Simulation summary

We ran r²SCAN on MoFeP in Pnma (remark: the crystal is unstable) and found that its energy given off on taking up solid S is 1.36 eV per S atom.

We ran r²SCAN on A15 Mo3Ge in Pm-3n and found that its energy given off on taking up solid S is 1.38 eV per S atom and its mass that the first step takes up as S is 44.5 %.

When AsCoMo in Pnma is calculated with r²SCAN (remark: the crystal is unstable), the energy given off on taking up solid S is 1.49 eV per S atom.

We ran r²SCAN on Cu₈Ga in I4/mmm and found that its energy given off on taking up solid S is 1.22 eV per S atom and its mass that the first step takes up as S is 11.1 %.

We ran r²SCAN on FeGaGe in Fddd (remark: the crystal is unstable) and found that its energy given off on taking up solid S is 1.944 eV per S atom.

We ran r²SCAN on CaNi3 in R-3m and found that its energy given off on taking up solid S is 4.503 eV per S atom and its mass that the first step takes up as S is 3.0 %.

We ran r²SCAN on MoNiP in P-62m and found that its energy given off on taking up solid S is 1.25 eV per S atom and its mass that the first step takes up as S is 11.5 %.

When LaCu4Ga in Cmmm is calculated with r²SCAN (remark: the crystal is unstable), the energy given off on taking up solid S is 4.32 eV per S atom.